otherwise Cl-covered Si(001)-2×1, reaction GeH4(g) → GeH3* + H* (dissociative adsorption) at the two atoms of one dimer (bare Si and bare Si), 2.36 nm² cell | transition-state theory on r2SCAN+rVV10 (remark: this method missed its lab check on barriers) | log10 of the rate of crossing the barrier in s⁻¹ (from the gas at 1 Torr, per free site, 400 °C) 4.6 | log10 of the rate of crossing the barrier in s⁻¹ (from the gas at 1 Torr, per free site, 600 °C) 4.2 | log10 of the rate of crossing the barrier in s⁻¹ (from the gas at 1 Torr, per free site, 800 °C) 4.0 | log10 of the rate of crossing the barrier in s⁻¹ (from the gas at 1 Torr, per free site, 1000 °C) 3.9 | log10 of the rate constant of crossing the barrier in s⁻¹ (from the adsorbed state, 400 °C) 10.4 | log10 of the rate constant of crossing the barrier in s⁻¹ (from the adsorbed state, 600 °C) 10.8
α-cristobalite SiO2(101) slab with 4.9 single Si–OH groups per square nanometer of surface, reaction O-SiH2(NEt2)* + NH2 → O-SiH(NEt2)* + NH3 (hydrogen abstraction by a radical; following O-H* + SiH2(NEt2)2 → O-SiH2(NEt2)* + HNEt2; the grafted Si is bonded to one O of the surface), 1.63 nm² supercell | transition-state theory on r2SCAN+rVV10 (remark: not checked against measurements; depends by tenths of an eV on whether the radical is hydrogen-bonded; depends on whether the radical takes a hydrogen bond) | log10 of the rate of crossing the barrier in s⁻¹ (from the gas at 1 Torr, per free site, 200 °C) 4.9 | log10 of the rate of crossing the barrier in s⁻¹ (from the gas at 1 Torr, per free site, 300 °C) 4.4 | log10 of the rate of crossing the barrier in s⁻¹ (from the gas at 1 Torr, per free site, 400 °C) 4.1 | log10 of the rate constant of crossing the barrier in s⁻¹ (from the adsorbed state, 100 °C) 11.3 | log10 of the rate constant of crossing the barrier in s⁻¹ (from the adsorbed state, 200 °C) 11.4 | log10 of the rate constant of crossing the barrier in s⁻¹ (from the adsorbed state, 300 °C) 11.5